First-principles data

Within DFT (PBE), Ge3C [P2/m] is found to have a density of states N(E) averaged over approximately E$_{F}$ ± 0.2 eV of 0.162 states/eV per atom.
Within MACE-MPA-0+D3(BJ) (machine-learned potential), Cu$_{8}$O$_{3}$S [P$\bar{4}$2m] (uniaxial [110] strain of +1%) (remark: doubtful: it relaxed to a cell whose proportions differ from the given one's by over 8%) is found to have a volume per atom of 13.9 Å³ per atom.
Al$_{2}$BiLaO$_{6}$ [R32] was studied in DFT-LDA, where its formation enthalpy equals -3.14 eV atom⁻¹.
Within DFT-LDA, Li3Cr2Zn3 [P4mm] (+1.5% biaxial strain in the (001) plane, other dimensions held) is found to have a density of states N(E) averaged over approximately E$_{F}$ ± 0.2 eV of 0.546 states/eV per atom, a spin polarisation in the vicinity of the Fermi level of -16.11 % and a largest local spin magnetic moment μ$_{spin}$ of 3.830 Bohr magnetons.
GaAlSb2 [P3m1] was studied in DFT (PBEsol), where its calculated direct gap E$_{g}$,dir equals 0.221 eV.
cubic AlLaO$_{3}$ (uniaxial [110] strain of +1%) was studied in DFT (PBE), where its calculated band gap E$_{g}$ equals 3.39 eV. Measurements on unstrained AlLaO3 (amorphous) find a band gap of 5.6 eV.
Within HSE06 hybrid DFT, RuTiBa$_{2}$O$_{6}$ [P4/mmm] is found to have a largest local spin magnetic moment μ$_{spin}$ of 1.393 Bohr magnetons.
SrMn2B2O7 [R32] was studied in PBE+U, where its net magnetization equals 0.67 μ_B/atom.
Within WC, cubic NbN (remark: doubtful: it includes the strain energy of another functional's geometry) is found to have a relative total energy (I41md phase taken as zero) of 138.3 meV per atom.
Within DFT-LDA, Sn2GeSeTe2 [P-3m1] (-1.5% biaxial strain in the (10-10) plane) is found to have a calculated band gap E$_{g}$ of 0.00 eV.
SnTa$_{3}$S$_{6}$ [P6$_{3}$/mcm] (-1% equibiaxial strain in (11$\bar{2}$0)) was studied in DFT (PBE), where its density of states N(E) averaged over approximately E$_{F}$ ± 0.4 eV equals 0.252 states/eV per atom.
Within r2SCAN meta-GGA, ordered Ba$_{0.5}$Sr$_{0.5}$TiO$_{3}$ [Pm] ((001) plane strained biaxially by +2.4%, remaining dimensions unchanged) (remark: doubtful) is found to have a hole effective mass (harmonic mean over directions) of 1.317 m_0.
beta-NaFeO2-type InLiSe$_{2}$ (-1% equibiaxial strain in (010)) was studied in PBEsol+D3, where its electron effective mass equals 0.21 m_0.
ordered Ge$_{1.5}$Si$_{1.5}$N$_{4}$ [Cc] ((001) plane strained biaxially by +2.4%, remaining dimensions unchanged) was studied in DFT-LDA, where its calculated band gap E$_{g}$ equals 2.63 eV.
hexagonal Lu$_{2}$O$_{3}$ (+1.5% equibiaxial strain in (0001)) was studied in DFT (PBEsol), where its lattice parameter a equals 3.617 Å, its unit-cell edge length c equals 5.622 Å, its crystal density equals 10.38 g/cm³, its mean nearest-neighbour distance equals 2.236 Å, its minimum distance from Lu to its nearest neighbors equals 2.166 Å and its distance from Lu to its farthest first-shell neighbor equals 2.515 Å. As measured, unstrained Lu2O3 (cubic, Ia-3) has a density of 9.41 g/cm³ (298 K).
Within HSE06 hybrid DFT, a sheet of HfSSe is found to have a calculated band gap E$_{g}$ of 1.36 eV.